{"compound": "PbSSeTa", "space_group": "C2/m", "method": "r²SCAN", "mean distance from Se to its 3 nearest neighbours [Å]": 2.590, "mean distance from S to its 3 nearest neighbours [Å]": 2.479}
{"compound": "L12 Pt₃Sn", "system": "silicon-for-tin substitution, 25% Si doping", "method": "rMS-RPBEl", "density of states within about 0.4 eV of the Fermi level [states/eV per atom]": 0.305}
{"compound": "breyite (CaO₃Si)", "space_group": "P-1", "system": "bismuth-for-calcium substitution (site 1 of 3), on 1 of 6 sublattice sites", "method": "AM05", "calculated widest gap near the Fermi level [eV]": 3.054, "calculated gap between filled and empty levels [eV]": 0.686}
{"compound": "SrMgSn", "space_group": "Pnma", "system": "(010) surface, 9.7 Å film", "method": "r2SCAN+rVV10", "electron affinity [eV]": 2.97}
{"compound": "NbWCN", "space_group": "Cm", "system": "neutral O interstitial, 24-atom cell", "method": "PBEsol", "density of states within about 0.4 eV of the Fermi level [states/eV per atom]": 0.207}
{"compound": "(11-20) Ni₆Pd surface", "space_group": "R-3m", "system": "t_film = 5.0 Å", "method": "LDA", "net magnetic moment [μB per atom]": 0.65}
{"compound": "C₅Ta₃V₂", "system": "film with its surfaces parallel to the (100) planes, ~9 Å thick ({211} of the parent cubic lattice), outermost Ta replaced by W", "method": "LDA", "density of states within about 0.2 eV of the Fermi level [states/eV per atom]": 0.442}
{"compound": "(0 1 0) AgAu₆Ba₂Zn surface", "space_group": "C2/m", "system": "t_film = 6.9 Å", "method": "PBEsol", "surface energy [J/m²]": 0.65}